Relaxed structures from a DFT study of interstitial Na at the perfect basal screw dislocation in GaN (P63mc)

They can include metastable forms and reference structures, such as a clean host or a free molecule. Learned potentials proposed many of the starting structures, and made any amorphous part.

The defect in the dipole's cell (Ga288N288Na, net moment 1 μB), relaxed in r2SCAN:
577
Lattice="16.6421 -15.5336 1.5917 16.5744 15.5336 -1.592 0 0 12.7345" pbc="T T T"
N 23.269 7.442 -0.722
Ga 10.374 8.052 -0.591
N 21.433 4.871 -0.462
N 12.216 7.431 -0.458
Ga 21.434 8.094 -0.544
N 21.436 10.045 -0.506
Ga 12.219 5.485 -0.416
Ga 17.735 5.509 -0.357
N 17.737 7.457 -0.425
Ga 15.897 8.089 -0.399
N 15.904 10.037 -0.383
Ga 12.223 10.651 -0.446
Ga 17.74 10.681 -0.393
N 15.902 4.861 -0.331
N 17.742 12.63 -0.308
Ga 15.904 13.264 -0.265
N 12.198 2.255 -0.2
N 17.724 2.271 -0.199
Ga 15.888 2.912 -0.18
N 15.93 -0.321 0.101
N 21.549 -0.321 0.138
Ga 17.757 0.328 0.056
Ga 12.229 0.311 0.161
N 3.862 2.275 0.221
Ga 29.759 2.911 0.225
N 17.767 -2.904 0.301
Ga 15.927 -2.273 0.278
N 12.239 -2.924 0.373
Ga 21.494 -2.29 0.417
N 10.423 -0.329 0.365
N 26.067 2.236 0.399
Ga 10.408 -2.272 0.519
N 10.401 -5.501 0.638
Ga 7.606 2.899 0.571
N 7.61 4.847 0.629
Ga 26.06 5.49 0.612
Ga 23.314 -4.891 0.726
Ga 23.399 0.207 0.671
N 23.3 -2.957 0.775
Ga 24.203 8.088 0.848
Ga 6.7 -4.847 0.921
Ga 24.257 2.895 0.88
N 24.225 4.846 0.915
N 27.033 -5.542 1.009
N 6.689 -2.893 0.956
Ga 9.442 5.475 0.98
N 9.434 7.423 0.985
Ga 20.5 5.509 1.129
N 20.499 7.458 1.058
Ga 13.135 8.077 1.142
Ga 20.504 10.682 1.103
Ga 4.854 -2.27 1.174
Ga 27.051 -2.297 1.163
N 9.389 2.241 1.24
N 13.142 4.851 1.198
N 18.661 4.87 1.237
Ga 14.975 5.499 1.248
N 14.976 7.447 1.192
Ga 18.661 8.095 1.159
N 13.144 10.023 1.152
N 18.666 10.044 1.187
Ga 14.979 10.671 1.213
N 28.885 -2.938 1.265
Ga 6.642 0.35 1.321
N 20.471 2.267 1.281
N 14.986 12.619 1.312
Ga 18.662 13.269 1.291
N 27.141 -0.358 1.434
N 4.838 -0.32 1.399
N 14.958 2.264 1.422
Ga 13.126 2.905 1.381
Ga 18.646 2.921 1.368
N 32.555 -0.32 1.504
Ga 1.161 0.329 1.506
Ga 28.917 0.313 1.515
Ga 20.515 0.334 1.637
N 15.018 -13.262 1.749
N 18.69 -0.319 1.669
Ga 14.982 0.316 1.668
Ga 18.681 -12.612 1.767
N 13.163 -0.33 1.763
N 28.844 2.265 1.816
N 18.696 -10.662 1.921
Ga 15.016 -10.033 1.928
N 15.001 -2.916 1.882
Ga 13.164 -2.278 1.936
Ga 18.692 -2.273 1.885
Ga 9.439 0.314 1.949
Ga 4.794 2.927 1.853
N 13.181 -10.673 1.991
Ga 20.533 -10.024 2.011
N 15.007 -8.082 1.992
Ga 18.693 -7.442 2.013
N 18.696 -5.492 1.994
Ga 15.005 -4.865 1.982
N 20.528 -2.904 2.005
N 6.588 2.24 2.037
Ga 27.011 2.904 1.972
N 20.532 -8.077 2.109
Ga 13.166 -7.452 2.055
N 13.168 -5.503 2.063
Ga 20.538 -4.86 2.078
N 9.465 -8.09 2.219
Ga 9.47 -4.857 2.242
N 9.46 -2.907 2.152
N 26.999 4.854 2.171
Ga 6.662 5.486 2.213
Ga 24.24 -7.467 2.34
N 24.252 -5.517 2.339
N 24.356 -0.385 2.303
Ga 24.273 -2.32 2.372
N 7.633 -5.492 2.488
Ga 7.638 -2.256 2.537
Ga 23.269 5.502 2.505
N 23.266 7.453 2.456
Ga 26.095 -4.89 2.579
N 23.19 2.206 2.615
N 10.384 4.841 2.609
Ga 10.367 8.07 2.591
Ga 21.429 8.099 2.633
N 26.095 -2.946 2.706
N 21.427 4.876 2.721
N 12.208 7.439 2.726
N 21.436 10.048 2.675
Ga 12.212 10.661 2.737
N 3.924 -2.901 2.766
N 7.686 -0.315 2.756
Ga 10.372 2.899 2.831
Ga 21.396 2.925 2.833
Ga 12.215 5.491 2.768
Ga 17.728 5.512 2.819
N 17.734 7.459 2.756
Ga 15.894 8.091 2.783
N 15.902 10.039 2.8
Ga 17.739 10.682 2.789
Ga 29.791 -2.279 2.884
N 15.894 4.863 2.85
N 17.739 12.631 2.874
Ga 15.902 13.265 2.918
Ga 3.906 0.341 3.043
Ga 26.097 0.299 2.975
N 12.198 2.255 2.983
N 17.702 2.272 2.974
Ga 15.873 2.915 2.997
N 2.086 -0.316 3.071
N 29.821 -0.332 3.09
Ga 31.634 0.322 3.119
Ga 17.71 0.326 3.212
N 17.766 -13.258 3.34
N 15.895 -0.326 3.273
N 21.423 -0.324 3.318
Ga 12.23 0.311 3.341
Ga 15.934 -12.618 3.355
N 3.863 2.276 3.406
Ga 29.757 2.911 3.415
N 15.938 -10.668 3.509
Ga 17.774 -10.027 3.52
N 17.756 -2.913 3.478
Ga 15.918 -2.276 3.458
N 10.423 -0.328 3.547
Ga 23.21 0.372 3.528
N 21.461 -10.657 3.606
Ga 12.257 -10.036 3.606
N 17.769 -8.078 3.598
Ga 15.929 -7.447 3.584
N 15.928 -5.498 3.577
Ga 17.766 -4.862 3.573
N 12.24 -2.922 3.555
Ga 21.458 -2.285 3.606
N 26.013 2.249 3.551
N 12.24 -8.085 3.655
Ga 21.464 -7.449 3.716
N 21.468 -5.498 3.691
Ga 12.241 -4.869 3.659
Ga 10.409 -2.271 3.701
Ga 10.4 -7.447 3.795
N 10.402 -5.497 3.821
Ga 7.607 2.901 3.756
N 7.61 4.849 3.813
Ga 26.058 5.505 3.789
N 23.301 -8.096 3.909
Ga 23.307 -4.864 3.903
N 23.283 -2.912 3.932
Ga 24.221 2.95 4.048
Ga 24.201 8.096 4.029
Ga 6.7 -4.844 4.103
N 6.69 -2.891 4.139
N 24.217 4.882 4.08
N 27.017 -5.515 4.187
Ga 9.44 5.482 4.162
N 9.428 7.433 4.164
N 20.494 7.473 4.237
Ga 27.024 -2.277 4.342
Ga 20.481 5.53 4.303
Ga 13.132 8.083 4.324
Ga 18.654 8.102 4.34
N 13.14 10.03 4.33
Ga 20.503 10.685 4.285
N 28.857 -2.925 4.445
Ga 4.856 -2.269 4.357
N 9.391 2.242 4.425
N 13.14 4.853 4.38
N 18.646 4.881 4.416
Ga 14.972 5.502 4.431
N 14.973 7.45 4.374
N 18.664 10.049 4.369
Ga 14.975 10.675 4.394
Ga 6.644 0.351 4.505
N 20.421 2.284 4.458
Ga 18.603 2.935 4.544
N 14.977 12.624 4.492
Ga 18.662 13.27 4.472
N 4.841 -0.319 4.583
N 27.043 -0.332 4.557
N 14.956 2.266 4.608
Ga 13.123 2.907 4.565
N 32.553 -0.32 4.69
Ga 1.159 0.33 4.691
Ga 28.856 0.313 4.679
N 18.586 -0.33 4.832
Ga 20.368 0.347 4.773
N 15.016 -13.262 4.937
N 13.157 -0.329 4.947
Ga 14.973 0.317 4.852
Ga 18.683 -12.61 4.953
N 28.809 2.264 4.991
Ga 4.796 2.928 5.037
N 18.697 -10.66 5.108
Ga 15.016 -10.033 5.114
N 14.999 -2.916 5.067
Ga 13.162 -2.277 5.12
Ga 18.669 -2.28 5.065
Ga 9.442 0.314 5.133
Ga 26.977 2.904 5.143
N 13.181 -10.673 5.179
Ga 20.534 -10.019 5.197
N 15.007 -8.083 5.177
Ga 13.166 -7.451 5.24
Ga 18.691 -7.444 5.198
N 13.167 -5.502 5.248
N 18.689 -5.496 5.179
Ga 15.003 -4.865 5.166
N 20.506 -2.92 5.184
N 6.59 2.24 5.22
N 20.533 -8.071 5.296
Ga 20.53 -4.867 5.261
N 9.461 -2.905 5.335
N 24.303 -0.318 5.281
N 26.987 4.852 5.347
N 9.465 -8.079 5.401
Ga 9.471 -4.854 5.425
Ga 6.662 5.49 5.395
Ga 24.235 -7.447 5.524
N 24.24 -5.489 5.521
Ga 24.24 -2.253 5.538
N 23.262 7.466 5.637
N 7.633 -5.486 5.671
Ga 7.639 -2.256 5.721
N 23.15 2.373 5.698
Ga 23.257 5.52 5.683
Ga 26.081 -4.862 5.763
N 10.384 4.843 5.79
Ga 10.367 8.072 5.768
Ga 21.424 8.105 5.817
N 3.924 -2.899 5.948
N 26.065 -2.91 5.887
N 7.688 -0.314 5.94
N 21.402 4.922 5.899
N 12.208 7.44 5.908
N 17.734 7.464 5.941
N 21.433 10.053 5.859
Ga 12.211 10.667 5.918
Ga 10.372 2.901 6.014
Ga 21.335 2.993 5.993
N 15.893 4.865 6.034
Ga 12.216 5.492 5.952
Ga 17.724 5.518 6.006
Ga 15.893 8.093 5.966
N 15.902 10.041 5.98
Ga 17.738 10.685 5.971
Ga 29.78 -2.273 6.061
Ga 26.027 0.322 6.143
N 17.739 12.633 6.055
Ga 15.901 13.267 6.096
N 29.789 -0.325 6.249
Ga 3.907 0.341 6.226
N 12.2 2.256 6.169
N 17.699 2.276 6.169
Ga 15.868 2.917 6.186
N 2.087 -0.315 6.253
Ga 31.612 0.322 6.293
Ga 22.968 0.51 6.26
N 21.245 -0.344 6.377
Ga 17.687 0.328 6.408
N 17.764 -13.257 6.525
Ga 15.931 -12.618 6.541
N 15.879 -0.326 6.465
Ga 12.232 0.312 6.53
Ga 15.912 -2.275 6.645
N 3.863 2.276 6.589
Ga 29.737 2.908 6.592
N 15.938 -10.668 6.695
Ga 17.773 -10.026 6.705
N 12.242 -2.921 6.741
N 17.75 -2.912 6.668
N 10.425 -0.328 6.733
N 25.972 2.257 6.726
N 21.463 -10.656 6.789
Ga 12.249 -10.037 6.789
N 12.236 -8.086 6.838
N 17.768 -8.077 6.784
Ga 15.927 -7.447 6.769
N 15.926 -5.497 6.763
Ga 12.242 -4.867 6.844
Ga 17.764 -4.862 6.759
Ga 21.44 -2.276 6.773
Ga 21.468 -7.436 6.902
N 21.474 -5.48 6.877
Ga 10.409 -2.271 6.887
Ga 7.607 2.901 6.938
Ga 10.399 -7.443 6.98
N 10.402 -5.494 7.005
N 7.61 4.849 6.994
Ga 26.052 5.507 6.97
N 23.3 -8.091 7.089
Ga 23.311 -4.822 7.092
N 23.293 -2.843 7.134
Ga 24.192 2.972 7.215
Ga 24.198 8.092 7.217
Ga 6.699 -4.844 7.287
N 6.69 -2.891 7.323
N 24.209 4.903 7.252
Ga 9.44 5.482 7.343
N 9.429 7.432 7.344
N 27.018 -5.515 7.355
N 20.493 7.485 7.426
Ga 4.855 -2.269 7.541
Ga 27.015 -2.265 7.528
Ga 20.479 5.546 7.5
Ga 13.135 8.08 7.506
Ga 18.653 8.107 7.527
N 13.145 10.027 7.507
Ga 20.503 10.684 7.471
N 28.855 -2.919 7.624
N 9.39 2.242 7.607
N 20.442 2.294 7.643
N 13.144 4.851 7.563
N 18.648 4.884 7.601
Ga 14.975 5.501 7.618
N 14.976 7.45 7.558
N 18.662 10.052 7.553
Ga 14.978 10.675 7.577
N 27.014 -0.318 7.721
Ga 6.644 0.35 7.689
Ga 18.614 2.938 7.735
N 14.986 12.623 7.672
Ga 18.66 13.269 7.655
N 4.841 -0.319 7.767
Ga 28.839 0.313 7.849
N 14.961 2.267 7.8
Ga 13.127 2.906 7.752
N 32.548 -0.318 7.858
Ga 1.156 0.33 7.868
N 18.587 -0.327 8.024
Ga 20.365 0.346 7.956
N 15.001 -13.262 8.116
Ga 18.683 -12.61 8.136
N 13.163 -0.328 8.138
Ga 14.98 0.318 8.051
N 28.796 2.264 8.171
Ga 4.795 2.927 8.219
N 18.698 -10.659 8.291
Ga 15.01 -10.034 8.297
N 15 -2.914 8.258
Ga 13.163 -2.276 8.307
Ga 18.669 -2.276 8.252
Ga 9.442 0.314 8.318
Ga 26.956 2.892 8.33
N 13.174 -10.676 8.36
Ga 20.534 -10.019 8.379
N 15.004 -8.083 8.361
Ga 13.163 -7.452 8.424
Ga 18.692 -7.44 8.381
N 13.166 -5.503 8.432
N 18.692 -5.489 8.363
Ga 15.003 -4.864 8.352
Ga 20.533 -4.855 8.448
N 20.511 -2.901 8.37
N 6.59 2.24 8.403
N 20.533 -8.07 8.475
N 9.461 -2.906 8.52
N 26.977 4.846 8.527
N 9.464 -8.078 8.583
Ga 9.47 -4.855 8.611
Ga 23.043 0.527 8.605
Ga 6.662 5.487 8.576
Ga 24.235 -7.446 8.703
N 24.245 -5.488 8.699
Ga 24.297 -2.3 8.816
N 23.265 7.453 8.827
N 7.631 -5.488 8.856
Ga 26.102 -4.889 8.949
Ga 7.639 -2.256 8.905
N 23.207 2.416 8.907
Ga 23.269 5.498 8.882
N 10.386 4.842 8.973
Ga 10.375 8.053 8.952
Ga 21.43 8.1 9.007
N 21.434 10.05 9.044
N 26.121 -2.961 9.084
N 3.923 -2.899 9.132
N 24.466 -0.458 9.112
N 7.688 -0.314 9.125
N 21.41 4.916 9.083
Ga 12.22 5.486 9.135
N 12.217 7.432 9.091
N 17.737 7.462 9.127
Ga 12.225 10.654 9.102
Ga 29.789 -2.275 9.239
Ga 10.373 2.899 9.197
Ga 21.371 2.983 9.187
N 15.9 4.863 9.22
Ga 17.732 5.515 9.197
Ga 15.896 8.091 9.151
N 15.902 10.039 9.165
Ga 17.738 10.684 9.157
N 17.74 12.632 9.24
Ga 15.901 13.266 9.281
N 2.083 -0.315 9.433
N 29.804 -0.324 9.411
Ga 3.904 0.341 9.408
Ga 26.132 0.3 9.444
N 12.2 2.256 9.354
N 17.72 2.278 9.363
Ga 15.883 2.915 9.375
N 21.41 -0.279 9.53
Ga 31.622 0.323 9.465
Ga 17.726 0.332 9.615
N 17.76 -13.257 9.705
Ga 15.927 -12.618 9.718
N 15.91 -0.322 9.661
Ga 12.233 0.312 9.716
Ga 15.919 -2.273 9.833
N 3.862 2.275 9.771
Ga 29.74 2.909 9.767
N 15.936 -10.668 9.875
Ga 17.772 -10.025 9.887
N 15.93 -5.495 9.946
Ga 17.767 -4.856 9.945
N 12.241 -2.922 9.926
N 17.759 -2.903 9.861
Ga 21.482 -2.254 9.938
N 10.425 -0.328 9.918
N 26.025 2.248 9.946
N 21.462 -10.657 9.971
Ga 12.24 -10.042 9.971
N 12.234 -8.089 10.022
N 17.769 -8.074 9.967
Ga 15.928 -7.446 9.952
Ga 12.24 -4.869 10.029
Ga 21.464 -7.444 10.084
N 21.467 -5.492 10.059
Ga 10.409 -2.272 10.071
Ga 7.606 2.899 10.12
Ga 10.396 -7.448 10.166
N 10.401 -5.498 10.19
N 7.61 4.847 10.178
Ga 26.049 5.486 10.16
N 23.301 -8.095 10.268
Ga 23.309 -4.861 10.286
N 23.291 -2.916 10.352
Ga 24.201 8.086 10.402
N 27.037 -5.543 10.54
Ga 6.699 -4.846 10.472
N 6.689 -2.892 10.507
Ga 24.223 2.89 10.472
N 24.214 4.852 10.456
Ga 9.442 5.474 10.529
N 9.436 7.422 10.532
N 20.498 7.47 10.614
Ga 4.854 -2.27 10.725
Ga 27.059 -2.296 10.719
N 13.145 4.849 10.748
Ga 20.497 5.525 10.696
N 14.979 7.446 10.743
Ga 13.137 8.074 10.692
Ga 18.659 8.1 10.713
N 13.148 10.02 10.698
N 18.664 10.048 10.738
Ga 20.504 10.682 10.655
N 28.894 -2.937 10.81
N 9.389 2.241 10.79
N 20.486 2.29 10.835
N 18.662 4.876 10.789
Ga 14.978 5.498 10.802
Ga 14.981 10.671 10.763
Ga 18.661 13.268 10.84
N 27.148 -0.355 10.947
N 4.838 -0.32 10.95
Na 23.151 0.241 10.949
Ga 6.642 0.35 10.872
Ga 13.13 2.904 10.935
Ga 18.649 2.929 10.928
N 14.993 12.619 10.861
N 32.547 -0.318 11.041
Ga 28.921 0.314 11.047
N 14.964 2.265 10.981
Ga 1.156 0.329 11.051
N 18.699 -0.314 11.22
Ga 14.988 0.319 11.235
Ga 20.502 0.358 11.154
N 15.004 -13.261 11.295
Ga 18.681 -12.612 11.317
N 13.169 -0.328 11.321
N 15.002 -2.914 11.441
Ga 18.697 -2.27 11.438
N 28.835 2.264 11.362
Ga 4.794 2.925 11.403
N 13.173 -10.675 11.539
N 18.696 -10.662 11.473
Ga 15.01 -10.034 11.478
N 15.005 -8.083 11.543
N 18.7 -5.484 11.546
Ga 15.004 -4.864 11.535
N 20.537 -2.879 11.549
Ga 13.164 -2.277 11.491
Ga 9.439 0.313 11.5
Ga 26.998 2.894 11.525
Ga 20.533 -10.023 11.562
Ga 13.164 -7.453 11.606
Ga 18.695 -7.437 11.564
N 13.168 -5.504 11.615
Ga 20.542 -4.845 11.627
N 6.588 2.24 11.587
N 20.531 -8.076 11.659
N 9.459 -2.908 11.704
N 26.991 4.848 11.718
N 9.463 -8.092 11.769
Ga 9.469 -4.857 11.794
Ga 6.661 5.483 11.762
Ga 24.241 -7.468 11.887
N 24.258 -5.519 11.884
N 7.632 -5.493 12.04
Ga 24.345 -2.344 11.986
Ga 26.117 -4.923 12.13
Ga 7.638 -2.257 12.089
Ga 23.277 5.484 12.067
N 24.606 -0.523 12.235
N 23.246 2.23 12.161
N 10.386 4.839 12.159
N 26.161 -3.007 12.262
N 3.923 -2.901 12.317
N 7.686 -0.315 12.308
Ga 29.798 -2.281 12.432
Ga 10.372 2.898 12.38
Ga 21.451 2.91 12.393
N 2.082 -0.315 12.618
N 29.829 -0.331 12.628
Ga 3.903 0.34 12.592
Ga 26.222 0.269 12.593
Ga 31.64 0.322 12.663
N 17.761 -13.258 12.888
Ga 15.929 -12.619 12.9
N 15.936 -10.668 13.057
Ga 17.772 -10.026 13.069
N 17.77 -8.075 13.148
Ga 15.929 -7.446 13.134
N 15.933 -5.495 13.128
Ga 17.771 -4.856 13.127
N 21.461 -10.659 13.155
Ga 12.25 -10.039 13.155
N 12.237 -8.088 13.206
N 21.466 -5.499 13.239
Ga 12.24 -4.87 13.211
Ga 10.397 -7.453 13.347
Ga 21.462 -7.45 13.265
N 23.3 -8.099 13.456
